DFT results

La incorporated on the Ca sublattice in cubic calcium fluoride (CaF₂) in Fm3̄m (spin-polarized, total moment 1 μB at charge state 0 and 0 μB at charge state -1, not the lowest-energy structure but a metastable one at charge state -1) was studied in DFT-HSE06 (remark: from an extrapolated curve; such barriers missed their lab check, and real ones can be far lower), where its activation barrier for capture of an electron at charge 0, Marcus model equals 0.30 eV.

Within DFT-r2SCAN, Mn on Ga's site in zinc-blende GaP in F-43m (net spin 4 μB at charge 0 and 5 μB at charge -1) (remark: such barriers missed their lab check, and real ones can be far lower) is found to have a Marcus-theory energy barrier to hole capture, initial charge -1 of 0.11 eV.

Within DFT-r2SCAN, an As substitutional neighboring interstitial Si in diamond cubic silicon in Fd3̄m (total spin moment of 0 μB in the +3 charge state and 1 μB in the +2 charge state) (remark: one charge is never the lowest (negative U); the pair isn't bound at some charges; the carrier changes its orbital on the way; one charge would lose its carrier to a band; such barriers missed their lab check, and real ones can be far lower) is found to have an activation barrier for capture of an electron at charge +3, Marcus model of 0.25 eV, a classical hole trapping barrier from configuration-coordinate potential energy curves, defect charge +2 before capture of 0.09 eV and a Marcus-theory energy barrier to hole capture, initial charge +2 of 0.08 eV.

Cl incorporated on the C sublattice neighboring interstitial F in 4H-silicon carbide in P6₃mc (C_k site, net magnetic moment 0 μB when the charge is +2 and 1 μB when it is +1) was studied in HISS (remark: other motions may carry the capture; the carrier moves to other atoms on the way, and a lower barrier may exist; such barriers missed their lab check, and real ones can be far lower), where its activation barrier for capture of an electron at charge +2, Marcus model equals 0.07 eV.

Sc incorporated on the Al sublattice neighboring interstitial H in wurtzite aluminum nitride (spin-polarized, total moment 0 μB at charge state +1 and 1 μB at charge state 0, not the lowest-energy structure but a metastable one at charge state 0) was studied in DD-r2SCAN (remark: one charge is never the lowest (negative U); such barriers missed their lab check, and real ones can be far lower), where its activation barrier for capture of an electron at charge +1, Marcus model equals 0.01 eV.

P incorporated on the Si sublattice neighboring a N monovacancy in β-silicon nitride in P6₃/m (N site surrounded by 3 Si atoms averaging 1.74 Å away, m_tot(q = -2) = 0 μB, m_tot(q = -3) = 1 μB) was studied in DFT-r2SCAN (remark: it has rearranged away from the named sites; other motions may carry the capture; such barriers missed their lab check, and real ones can be far lower), where its Marcus-theory energy barrier to hole capture, initial charge -3 equals 0.79 eV.

Within DFT-r2SCAN, an As-on-Ga antisite defect neighboring a Ga monovacancy in cubic gallium(III) arsenide (total spin moment of 2 μB in the +1 charge state and 1 μB in the 0 charge state) (remark: the same atoms are lower as another defect; the spin is unsure; depends on the cell's size; such barriers missed their lab check, and real ones can be far lower) is found to have an activation barrier for capture of an electron at charge +1, Marcus model of 2.47 eV, a classical hole trapping barrier from configuration-coordinate potential energy curves, defect charge 0 before capture of 0.02 eV and a Marcus-theory energy barrier to hole capture, initial charge 0 of 0.02 eV.

Within DD-r2SCAN, Ca incorporated on the Hf sublattice neighboring an O monovacancy in monoclinic hafnia (on O bonded to 3 Hf at 2.08 Å on average, magnetization 0 μB per cell at charge 0 and 1 μB per cell at charge -1, not the lowest-energy form at charge -1) (remark: such barriers missed their lab check, and real ones can be far lower) is found to have an activation barrier for capture of an electron at charge 0, Marcus model of 0.03 eV.

Within DD-r2SCAN, C incorporated on the Si sublattice neighboring F incorporated on the O sublattice in alpha-quartz silicon dioxide (spin-polarized, total moment 0 μB at charge state +1 and 1 μB at charge state 0, not the lowest-energy structure but a metastable one at charge state 0) (remark: other motions may carry the capture; such barriers missed their lab check, and real ones can be far lower) is found to have an activation barrier for capture of an electron at charge +1, Marcus model of 0.19 eV.

A vacancy of N in h-BN in P63/mmc (net spin 0 μB at charge +1 and 1 μB at charge 0) was studied in HISS (remark: such barriers missed their lab check, and real ones can be far lower), where its Marcus-theory energy barrier to hole capture, initial charge 0 equals 2.45 eV.

Within DD-r2SCAN, Ag on Zn's site in zinc-blende ZnSe in F-43m (net spin 1 μB at charge 0 and 0 μB at charge -1) (remark: such barriers missed their lab check, and real ones can be far lower) is found to have a Marcus-theory energy barrier to hole capture, initial charge -1 of 0.21 eV.

Within DFT-r2SCAN, Pt incorporated on the Ti sublattice in rutile titania (total spin moment of 2 μB in the +2 charge state and 1 μB in the +1 charge state) (remark: the spin is unsure; depends on the cell's size; from an extrapolated curve; such barriers missed their lab check, and real ones can be far lower) is found to have an activation barrier for capture of an electron at charge +2, Marcus model of 1.30 eV.

S incorporated on the O sublattice in alpha-quartz germania (spin-polarized, total moment 0 μB at charge state +2 and 1 μB at charge state +1, not the lowest-energy structure but a metastable one at charge state +2) was studied in HISS (remark: the same atoms are lower as another defect; a lower electronic state was found; other motions may carry the capture; one vibration describes it poorly; such barriers missed their lab check, and real ones can be far lower), where its activation barrier for capture of an electron at charge +2, Marcus model equals 0.32 eV.

Within DD-r2SCAN, N incorporated on the O sublattice in hexagonal lanthana in P3̄m1 (spin-polarized, total moment 0 μB at charge state +7 and 1 μB at charge state +6, not the lowest-energy structure but a metastable one at charge state +6) (remark: it has rearranged away from the named sites; one charge is never the lowest (negative U); an unsure charge correction; such barriers missed their lab check, and real ones can be far lower) is found to have an activation barrier for capture of an electron at charge +7, Marcus model of 0.11 eV.

Mg incorporated on the Hf sublattice neighboring an O monovacancy in ordered Hf₀.₅Zr₀.₅O₂ in Pc (on the O sublattice with 2 Hf and 1 Zr neighbours, average bond length 2.11 Å, total magnetization 0 μB for q = +2 and 1 μB for q = +1) was studied in DD-r2SCAN (remark: one charge is never the lowest (negative U); one vibration describes it poorly; from an extrapolated curve; such barriers missed their lab check, and real ones can be far lower), where its activation barrier for capture of an electron at charge +2, Marcus model equals 0.10 eV.

Within DFT-r2SCAN, N incorporated on the O sublattice in c-indium(III) oxide (total spin moment of 2 μB in the +3 charge state and 1 μB in the +2 charge state) (remark: the host also self-traps holes; from an extrapolated curve; such barriers missed their lab check, and real ones can be far lower) is found to have a Marcus-theory energy barrier to hole capture, initial charge +2 of 0.09 eV.

Within DFT-r2SCAN, Mn incorporated on the Y sublattice in cubic yttria (Y site surrounded by 6 O atoms averaging 2.28 Å away, m_tot(q = +1) = 3 μB, m_tot(q = 0) = 4 μB) (remark: such barriers missed their lab check, and real ones can be far lower) is found to have an activation barrier for capture of an electron at charge +1, Marcus model of 0.33 eV.

Within HISS, a Mg monovacancy in periclase (magnesia) (total spin moment of 1 μB in the -1 charge state and 0 μB in the -2 charge state) (remark: the carrier changes its orbital on the way; such barriers missed their lab check, and real ones can be far lower) is found to have a Marcus-theory energy barrier to hole capture, initial charge -2 of 0.00 eV.

Interstitial Ta in α-gallium(III) nitride (spin-polarized, total moment 1 μB at charge state +4 and 0 μB at charge state +3, not the lowest-energy structure but a metastable one at charge state +4) was studied in DD-r2SCAN (remark: the same atoms are lower as another defect; an unsure charge correction; such barriers missed their lab check, and real ones can be far lower), where its activation barrier for capture of an electron at charge +4, Marcus model equals 1.28 eV, its classical hole trapping barrier from configuration-coordinate potential energy curves, defect charge +3 before capture equals 0.02 eV and its Marcus-theory energy barrier to hole capture, initial charge +3 equals 0.01 eV.

K incorporated on the Ga sublattice in β-gallium(III) oxide (Ga site surrounded by 6 O atoms averaging 2.00 Å away, m_tot(q = 0) = 0 μB, m_tot(q = -1) = 1 μB) was studied in DD-r2SCAN (remark: a lower electronic state was found; one charge is never the lowest (negative U); one vibration describes it poorly; the host also self-traps holes; from an extrapolated curve; such barriers missed their lab check, and real ones can be far lower), where its Marcus-theory energy barrier to hole capture, initial charge -1 equals 0.21 eV.